First-principles data

ScYLu2O6 (space group R32) by r2SCAN meta-GGA → calculated E_g 3.5 eV